Simulation summary

DFT-PBE run on CoPtSi₄ (space group P4/mmm, #123) finished: D(E) averaged from about 0.4 eV below to about 0.4 eV above E_F = 0.238 states/eV per atom
DFT-PBEsol run on SiSn (space group Pmma) finished: cell volume per atom = 27 Å^3/atom
DFT-PBEsol run on CoNi₂Fe₃ (space group P3m1, #156) finished: D(E) averaged from about 0.4 eV below to about 0.4 eV above E_F = 0.957 states/eV per atom, near-E_F spin polarization = -48.04 %, largest atomic spin magnetic moment = 2.612 Bohr magnetons
DFT-PBEsol run on BaNb₃O₆ (space group R3m, #160), Ta_Nb center, on 1 of 9 sublattice sites finished: D(E) averaged from about 0.4 eV below to about 0.4 eV above E_F = 0.399 states/eV per atom